| formula | symmetry | case | method | remark | result |
|---|---|---|---|---|---|
| subsurface interstitial N in stepped Ru(101̄5) | - | N coverage 9.9 atoms/nm² (10 per cell), most weakly bound atom at its most stable subsurface site within 2.15 Å of the surface, the rest staying adsorbed | RPBE on rescaled rev-vdW-DF2 geometries | the same calculation in rev-vdW-DF2 missed its lab check on pure metals; reference state: metastable, as a structure with two adatoms bonded lies lower | relative energy vs. surface N 0.15 eV |
| amorphous mixed oxide of indium, gallium and zinc in the atomic proportions 3:1:1 | - | In atom (with a share of the trapped electrons; neighbours O at 2.13, 2.13 and 2.18 Å; nearest metal Ga at 2.60 Å; 2.73 Å from the defect) at interstitial H (charge -1; as a hydroxyl; nearest metals In at 2.7 Å, In at 2.7 Å, In at 2.7 Å, In at 2.8 Å and Ga at 3.1 Å) | HSE06 on r2SCAN geometries | such values missed their lab check, which had only other elements; a learned potential made the glass; metals trap two of the electrons, and in HSE06 such forms are almost never as stable as charge +1; includes a lasting rearrangement of the glass | ¹¹⁵In quadrupolar coupling constant C_Q -440 MHz; quadrupole asymmetry parameter η 0.25 |
| 22.4 O/nm² adsorbed on the initially bare 4H-SiC (112̄0) surface | - | reaction 1/2 O2(g) → O(surface), surface area of 1.07 nm² per cell | r2SCAN+rVV10 | this method missed its lab check on metals; a lower structure may exist; a rebuilt layer, which a real surface needn't reach | average reaction energy from zero to this coverage -3.64 eV; coverage-averaged reaction energy, 14.9 nm⁻² → this coverage -2.96 eV |
| cubic Cu (copper) | Fm3̄m, No. 225 | complex of two molybdenum atoms replacing two copper atoms, cell with 108 lattice sites, actual separation 4.41 Å, nominal site separation 4.37 Å, 2 mutual host neighbours | PBEsol on rescaled r2SCAN geometries | the same calculation in r2SCAN missed its lab check on indium's pairs in Cu and Ag; the interaction reaches far, so further shells and periodic images may matter | binding energy Eb (positive values indicate an attractive interaction) 0.176 eV |
| InMe3 adsorbed on graphite(0001) | - | intact molecule, surface coverage 0.77 nm^-2 | r2SCAN+rVV10 | - | adsorbate net charge from Bader analysis 0.00 e; adsorbate-induced work function change 0.14 eV |
| boron substituting for silicon with added hydrogen close to the interface between HfO₂ and Si(001) | - | 0.0 Å into amorphous HfO₂ from interface 1, the upper Si(001) face against HfO₂ | r2SCAN meta-GGA | one site in one model; shallow levels aren't counted; the passivant doesn't stay bonded at the defect; includes a wider rearrangement of the stack | preferred charge state for a Fermi level at the Si valence-band edge 2 e; stable charge state at the Si CBM 0.00 e |
| cubic RuTi | Pm3̄m, No. 221 | Si_Ti | r2SCAN meta-GGA | - | Si Bader charge 0.15 e; magnetic moment on the Si atom 0 Bohr magnetons; relaxation volume -4.6 Å^3; d_min(Si-Ru) 2.63 Å; d_min(Si-Ti) 3.02 Å |
| tetragonal Ru₂Al₃ | I4/mmm, No. 139 | ruthenium atoms randomly occupying aluminum lattice sites, 3.0 per 100 lattice sites, i.e. 5% of the Al sublattice, ferromagnetic initialization | GGA-PBEsol | relaxed without spin | average local moment magnitude 0.00 Bohr magnetons; largest absolute magnetic moment on any atom 1.20 Bohr magnetons |
| trigonal yttrium oxide fluoride | - | Ptᵢ | r2SCAN meta-GGA | - | Bader charge of the Pt atom in charge state +4 1.32 e; Bader charge of the Pt atom in charge state +3 0.99 e; Bader charge of the Pt atom in charge state +2 0.70 e; Bader charge of the Pt atom in charge state 0 -0.07 e |
| reaction MoBr4(g) + 4 SiH3Cl(g) → MoSi2(s) + SiBr4(g) + SiCl4(g) + 6 H2(g) | - | - | CCSD(T) with measured sublimation enthalpies and rev-vdW-DF2's formation energy of the solid | - | enthalpy of reaction at 298 K -5.26 eV |
| Cl–Ge(100)(2×1) with one Ge–Cl bond per dimer atom | - | band of the Ge-Cl stretch of Cl bonded to Ge (8 modes per cell), in-plane cell area of 1.3 nm² | GGA-PBEsol | not checked against measurements | IR intensity per cell with the field normal to the surface 57 km/mol |
| hydroxylated monoclinic HfO₂ (001) with a bridging OH density of 7.6 nm⁻² | - | reaction O-H* + (O)2GaMe* → (O)3Ga* + CH4 (later ligand exchange; following O-H* + GaMe3 → O-GaMe2* + CH4 and then O-H* + O-GaMe2* → (O)2GaMe* + CH4; the grafted Ga is bonded to three O of the surface), in-plane supercell area of 1.06 nm² | r2SCAN+rVV10 | not checked against measurements; may be largely strain | reaction energy ΔE with the products at infinite separation 1.75 eV; reaction energy to the adsorbed products, before desorption 1.53 eV; desorption energy of the gaseous byproduct 0.23 eV |